Task: estimate the PBEsol+SOC result for ZnIrBa2O6 (Fm-3m) (under biaxial strain of -1% in the (001) plane) (remark: not the ground state).
Answer: net magnetization 0.16 μB/atom

Q: What does DFT (LDA) give for ScLuSi2O7 (C2)?
A: The mixing energy relative to Sc2Si2O7 and Lu2Si2O7 in the C2/m structure is 0.076 meV/atom.

Task: estimate the DFT (r2SCAN) result for Pb2Ge3C (Imm2) (remark: without LO-TO splitting).
Answer: top zone-centre optical mode 608 1/cm

Q: What does DFT (LDA) give for In2Te5 (I4/m)?
A: The elastic-constant Debye temperature TD is 171.8 K.

Q: What does hybrid DFT (HSE06) give for Pb3V2NbMg6 (C2/m)?
A: The net magnetization is 0.31 μB/atom.

Task: estimate the LAK result for GaNi2Y (P63/mmc) (remark: doubtful: it includes the strain energy of another functional's geometry).
Answer: formation energy from the elements -0.47 eV/atom

Task: estimate the DFT (r2SCAN) result for GaPdPt2 (Fmmm).
Answer: volume per atom 14.9 Å³/atom

Task: estimate the DFT-PBEsol result for B1 ZnO (under uniaxial strain of +1.5% in the [001] direction, other dimensions fixed).
Answer: strain-induced change in total energy 0.948 meV/atom and σ (uniaxial, tension positive) 3.554 GPa